Computed values

formula & space group & case & theory & remark & formation energy [eV] \\
\hline
MgZnAl$_{4}$O$_{8}$ & #160 & neutral missing aluminum atom (4-fold site), 56-atom cell, from the pure elements & PBEsol & - & 9.77 \\
Ti$_{3}$SiN$_{2}$ & #194 & neutral oxygen interstitial defect, 48-atom cell, from the pure elements & SevenNet-l3i5 (machine-learned potential) & - & -1.32 \\
TiHf$_{2}$C$_{2}$N & #156 & neutral carbon-on-nitrogen antisite, 24-atom cell, from the pure elements & r2SCAN+SOC & - & 1.75 \\
VIn$_{2}$AlO$_{6}$ & #146 & neutral missing indium atom (site 2 of 2), 40-atom cell, from the pure elements & r2SCAN+rVV10 & doubtful: it includes the strain energy of another functional's geometry & 2.22 \\